DFT results

PBEsol ΔSCF on r2SCAN+rVV10 geometries run on hydroxylated (001) surface of anatase TiO2 with 4.7 terminal OH groups per nm², Ti atom (bonded to 4 Cl, and to O of the surface) of intact adsorbed TiCl4, surface concentration Γ = 0.78 nm⁻² (remark: not checked against measurements; the real surface's full reconstruction is left out; a bond of the surface opens; less sure, as electrons probably drifted into a level that the hole pulls down; less sure for a transition metal in a compound) finished: Ti 2p3/2 chemical shift referenced to the titanium atom bonded to 4 Cl in the free TiCl4 molecule = -1.40 eV
RPBE ΔSCF on r2SCAN+rVV10 geometries run on bare TiSi2 (001) substrate (C54 phase), surface Ti atom (bonded to 8 Si, and to I of the adsorbate; level with the adsorbate-free surface's top heavy atom; one of 4 alike) beside reacted SiI4 (split into Si (on Si and Ti) and 4 × I (on Ti)), surface concentration Γ = 0.64 nm⁻² (remark: its lab check passed, but had no case like this; the thin slab distorts; the surface is metastable, as it has a lower form; other products may be lower) finished: XPS chemical shift of Ti 2p3/2 from the substrate component = 0.63 eV
PBEsol ΔSCF on r2SCAN+rVV10 geometries run on germanium (100) surface (2×1) whose dimers each carry one hydrogen atom and one SH group, with all the groups on the same side of the row, Ti atom (in Cl3Ti; bonded to 3 Cl, and to S of the surface) of the adsorbed product of the step S-H* + TiCl4 → S-TiCl3* + HCl, surface concentration Γ = 0.78 nm⁻² (remark: not checked against measurements; the product may have lower forms; less sure, as electrons probably drifted into a level that the hole pulls down; less sure for a transition metal in a compound) finished: Ti 2p3/2 chemical shift referenced to the titanium atom bonded to 4 Cl in the free TiCl4 molecule = -3.14 eV
RPBE ΔSCF on r2SCAN+rVV10 geometries run on clean TiN(100) surface, Ti atom (in Cl3Ti; bonded to 3 Cl, and to N and Ti of the surface) of the adsorbed product of the step TiCl4 → TiCl3* + Cl*, surface concentration Γ = 0.86 nm⁻² (remark: not checked against measurements; not fully relaxed in its magnetic state; the product may have lower forms; less sure for a transition metal in a compound) finished: XPS chemical shift of Ti 2p3/2 vs. Ti bonded to 4 Cl in TiCl4(g) (adsorbate-free surface work function added) = -7.83 eV
RPBE ΔSCF on r2SCAN+rVV10 geometries run on Mo(110)-(2×1) with 0.5 ML of O in threefold hollow sites, Ti atom (in C9H21O3Ti; bonded to 3 O, and to 2 O of the surface) of reacted Ti(OiPr)4 (split into C9H21O3Ti (on Mo and O) and C3H7O (on Mo)), surface concentration Γ = 0.55 nm⁻² (remark: not checked against measurements; other products may be lower; less sure for a transition metal in a compound) finished: core-level Ti 2p3/2 binding-energy shift (relative to Ti bonded to 4 O in gaseous Ti(OiPr)4, after adding the adsorbate-free surface's work function) = -1.03 eV